Task: estimate the DFT-PBEsol result for Pb on the Sb site (next to 1 Co, 1 Rh and 2 Sb) in RhCo₃Sb₁₂ (No. 148) (1 of 24 replaced) (remark: doubtful).
Answer: ΔE_sub 0.86 eV

Task: estimate the DFT-HSE06 result for Se substituting for P in In5P2AsSb2 (Cm) (1 in 6) (remark: doubtful).
Answer: ΔE_sub 0.14 eV

Task: estimate the rVV10 result for S on the Te site (site 7 of 7) in Bi₃Sb₃Se₂Te₇ (No. 156) (1 of 21 replaced).
Answer: ΔE_sub -0.30 eV

Q: What does vdW-DF2 give for Pb on the Ga site (6-fold site) in Y₃Cu₂Ga₉ (No. 12) (1 of 18 replaced) (remark: doubtful: it includes the strain energy of another functional's geometry)?
A: The ΔE_sub is 0.74 eV.

Q: What does DFT-r2SCAN give for Y substituting for Nb in ferroelectric LiNbO3 (R3c) (1 in 8)?
A: The ΔE_sub is 3.78 eV.

Task: estimate the DFT (LDA) result for Cl on the O site in cubic perovskite BaFeO₃ (1 of 24 replaced) (remark: doubtful: it includes the strain energy of another functional's geometry).
Answer: ΔE_sub 2.69 eV

Q: What does rev-vdW-DF2 give for Au on the Ge site (next to 3 Se and 3 Te) in Sn₂Ge₂SeTe₃ (No. 160) (1 of 8 replaced)?
A: The ΔE_sub is 1.02 eV.

Q: What does r²SCAN+D3(BJ)-ATM give for Ba on the Sr site in SrSiO₃ (No. 221) (1 of 8 replaced)?
A: The ΔE_sub is 1.53 eV.

Q: What does DFT-PBEsol give for Ge substituting for In in zinc-blende InSb (F-43m) (1 in 16) (remark: doubtful)?
A: The ΔE_sub is 0.71 eV.

Task: estimate the PET-OMat-S+D3(BJ) (machine-learned potential) result for Cr on the Ag site (site 1 of 2) in Ag₃PS₄ (No. 31) (1 of 12 replaced).
Answer: ΔE_sub 0.21 eV

Task: estimate the r²SCAN+SOC result for vanadium on the W site (site 2 of 2) in TaW₃Mo₄ (No. 47) (1 of 12 replaced).
Answer: ΔE_sub -0.24 eV

Q: What does DFT-PBEsol give for Li on the Pd site (next to 2 Mn, 2 Ni and 8 Pd) in MnPd₆Ni (No. 123) (1 of 24 replaced)?
A: The ΔE_sub is -0.53 eV.

Task: estimate the DFT-PBEsol result for Nb on the Ta site in TaFeGe (No. 186) (1 of 12 replaced).
Answer: ΔE_sub -0.14 eV

Q: What does MACE-MPA-0 (machine-learned potential) give for Ag on the Cd site in Yb₂CdS₄ (No. 141) (1 of 4 replaced)?
A: The ΔE_sub is 1.51 eV.

Q: What does DFT-HSE06 give for Ni on the Cd site in stannite Cu₂CdGeTe₄ (1 of 4 replaced) (remark: doubtful: it includes the strain energy of another functional's geometry)?
A: The ΔE_sub is 0.92 eV.

Task: estimate the PET-OMat-S (machine-learned potential) result for Br substituting for Te in 1T-SiTe2 (P-3m1) (1 in 18) (remark: doubtful: it includes the strain energy of another functional's geometry).
Answer: ΔE_sub -1.05 eV